Calculated properties

With ωB97X-D3(BJ), we obtain for the exit-channel complex of the gas-phase SnCl2 + AlH3 → SnHCl + AlH2Cl ligand exchange (spin multiplicity 1) an interatomic distance R(Sn-Cl) for the bond cleaved during the reaction of 4.43 angstrom, a MBO(Sn–Cl) for the bond broken during the reaction of 0.00, an interatomic distance R(Al-H) for the bond cleaved during the reaction of 3.32 angstrom, a MBO(Al–H) for the bond broken during the reaction of 0.00, a d(Sn–H) for the bond formed by the reaction of 1.76 angstrom and a Mayer bond order of the Sn–H bond formed in the reaction of 0.96. With ωB97X-D3(BJ), we obtain for gaseous SnCl2(NH3) (name: amminedichlorotin) a Sn–Cl distance (center to ligand) of 2.403 angstrom, a Sn-N internuclear distance of 2.374 angstrom, a Cl–Sn–Cl interatomic angle of 98 deg and a Cl–Sn–N angle of 83 deg. Calculations on gaseous SnCl2(NMe3) with PBE0-D3(BJ) yield a Sn-Cl bond distance, center to ligand of 2.417 angstrom, a Sn-N bond distance, center to ligand of 2.400 angstrom, an intrinsic atomic orbital charge on the central Sn of 0.68 e and a QTAIM atomic charge q(Sn) at the central atom of 1.19 e. Calculations on gaseous SnCl3(NiPr2)⁺ (doublet, cation of: trichloro(diisopropylamido)tin) with ωB97X-D3(BJ) (remark: the ion is at best metastable) yield a Sn–Cl distance (center to ligand) of 2.259 angstrom, a Sn-N internuclear distance of 2.115 angstrom, a minimum Cl-Sn-Cl angle of 113 deg, a ∠(Cl–Sn–Cl)_max of 114 deg, a minimum Cl-Sn-N angle of 100 deg and a largest Cl–Sn–N bond angle of 114 deg. Calculations on gaseous SnCl3(NSi2H6) (NSi2H6: disilylamido) with PBE0-D3(BJ) yield a Sn-Cl bond distance, center to ligand of 2.299 angstrom, a Sn-N bond distance, center to ligand of 1.993 angstrom, an intrinsic atomic orbital charge on the central Sn of 1.37 e and a QTAIM atomic charge q(Sn) at the central atom of 2.11 e. With PBE0-D3(BJ), we obtain for gaseous SnCl2(PMe3) a Sn-Cl bond distance, center to ligand of 2.440 angstrom, a Sn-P bond distance, center to ligand of 2.698 angstrom, an intrinsic atomic orbital charge on the central Sn of 0.53 e and a QTAIM atomic charge q(Sn) at the central atom of 1.07 e. With PBE0-D3(BJ), we obtain for gaseous SnCl4 a Sn-Cl bond distance, center to ligand of 2.289 angstrom, an intrinsic atomic orbital charge on the central Sn of 1.31 e and a QTAIM atomic charge q(Sn) at the central atom of 2.07 e.